DFT results

r²SCAN predicts that CuPtRh [P3m1] has a 4d-projected electron count per Rh site in the occupied bands of 8.2, a DOS-weighted average of E − EF over occupied Rh 4d states of -2.97 eV, a 5d-projected electron count per Pt site in the occupied bands of 9.0, a DOS-weighted average of E − EF over occupied Pt 5d states of -3.60 eV, a 3d-projected electron count per Cu site in the occupied bands of 9.8 and a DOS-weighted average of E − EF over occupied Cu 3d states of -2.39 eV.
r²SCAN gives BHf2Sn [R-3m] a 5d-projected electron count per Hf site in the occupied bands of 2.9, a DOS-weighted average of E − EF over occupied Hf 5d states of -2.30 eV, a 5s-projected electron count per Sn site in the occupied bands of 1.4, a DOS-weighted average of E − EF over occupied Sn 5s states of -7.36 eV, a 5p-projected electron count per Sn site in the occupied bands of 2.8 and a DOS-weighted average of E − EF over occupied Sn 5p states of -2.65 eV.
r²SCAN gives Zr6NiSb2 [P-62m] a 4d-projected electron count per Zr site in the occupied bands of 3.1, a DOS-weighted average of E − EF over occupied Zr 4d states of -1.66 eV, a 3d-projected electron count per Ni site in the occupied bands of 8.7, a DOS-weighted average of E − EF over occupied Ni 3d states of -2.55 eV, a 5s-projected electron count per Sb site in the occupied bands of 1.5 and a DOS-weighted average of E − EF over occupied Sb 5s states of -10.21 eV.
r²SCAN gives AlGa6Zn [C2/m] a 3p-projected electron count per Al site in the occupied bands of 2.1 and a DOS-weighted average of E − EF over occupied Al 3p states of -4.55 eV.
r²SCAN predicts that CsCl-type MgO has a 2p-projected electron count per O site in the occupied bands of 5.5 and a centre of gravity of the occupied O 2p states with respect to the top of the valence band of -2.82 eV.
r²SCAN gives GaNi2Si3 [C222_1] a 3p-projected electron count per Si site in the occupied bands of 2.8 and a DOS-weighted average of E − EF over occupied Si 3p states of -4.80 eV.
r2SCAN+rVV10 predicts that BiCsCuTe3 [P2_1/m] has a 5p-projected electron count per Cs site in the occupied bands of 6.0, a DOS-weighted average of E − EF over occupied Cs 5p states of -8.67 eV, a 6s-projected electron count per Bi site in the occupied bands of 1.9, a DOS-weighted average of E − EF over occupied Bi 6s states of -10.48 eV, a 6p-projected electron count per Bi site in the occupied bands of 2.5 and a 3d-projected electron count per Cu site in the occupied bands of 9.7.
r²SCAN predicts that SrAu3In6 [P21/m] has a 5d-projected electron count per Au site in the occupied bands of 9.6, a DOS-weighted average of E − EF over occupied Au 5d states of -5.03 eV, a 5s-projected electron count per In site in the occupied bands of 1.3, a DOS-weighted average of E − EF over occupied In 5s states of -5.27 eV, a 5p-projected electron count per In site in the occupied bands of 2.1 and a DOS-weighted average of E − EF over occupied In 5p states of -3.14 eV.
r²SCAN gives BaLi2Si2Zn2 [R-3m] a 5p-projected electron count per Ba site in the occupied bands of 6.0, a DOS-weighted average of E − EF over occupied Ba 5p states of -13.68 eV, a 3d-projected electron count per Zn site in the occupied bands of 10, a DOS-weighted average of E − EF over occupied Zn 3d states of -7.42 eV, a 3p-projected electron count per Si site in the occupied bands of 4.2 and a DOS-weighted average of E − EF over occupied Si 3p states of -2.04 eV.
r²SCAN predicts that AcBaF8Rb2 [I-4m2] has a 4p-projected electron count per Rb site in the occupied bands of 6.0, a DOS-weighted average of E − EF over occupied Rb 4p states of -6.37 eV, a 5p-projected electron count per Ba site in the occupied bands of 5.9, a DOS-weighted average of E − EF over occupied Ba 5p states of -8.15 eV, a 6d-projected electron count per Ac site in the occupied bands of 0.8 and a DOS-weighted average of E − EF over occupied Ac 6d states of -1.43 eV.
r²SCAN gives Li2CdGeCl6 [R3] a 4d-projected electron count per Cd site in the occupied bands of 10, a centre of gravity of the occupied Cd 4d states with respect to the top of the valence band of -7.45 eV, a 4s-projected electron count per Ge site in the occupied bands of 2.0, a centre of gravity of the occupied Ge 4s states with respect to the top of the valence band of -5.48 eV, a 4p-projected electron count per Ge site in the occupied bands of 1.4 and a 3p-projected electron count per Cl site in the occupied bands of 5.6.
r2SCAN+rVV10 predicts that Ac3K3S8Zr [R-3m] has a 3p-projected electron count per K site in the occupied bands of 6.0, a centre of gravity of the occupied K 3p states with respect to the top of the valence band of -12.40 eV, a 6d-projected electron count per Ac site in the occupied bands of 1.7, a 5f-projected electron count per Ac site in the occupied bands of 0.5, a centre of gravity of the occupied Ac 5f states with respect to the top of the valence band of -1.88 eV and a 4d-projected electron count per Zr site in the occupied bands of 2.5.
r2SCAN+rVV10 predicts that AsBBa3S7 [Pnma] has a 3p-projected electron count per S site in the occupied bands of 4.9 and a centre of gravity of the occupied S 3p states with respect to the top of the valence band of -2.02 eV.
r²SCAN predicts that Co2Ga3Hf [P6/mmm] has a 4p-projected electron count per Ga site in the occupied bands of 2.4 and a DOS-weighted average of E − EF over occupied Ga 4p states of -4.37 eV.
r2SCAN+U predicts that MnZr2TaO8 [C2/m] has a 2p-projected electron count per O site in the occupied bands of 4.9 and a centre of gravity of the occupied O 2p states with respect to the top of the valence band of -2.90 eV.
r²SCAN gives AuIn3Pd12 [P4/mmm] a 5p-projected electron count per In site in the occupied bands of 1.9 and a DOS-weighted average of E − EF over occupied In 5p states of -3.66 eV.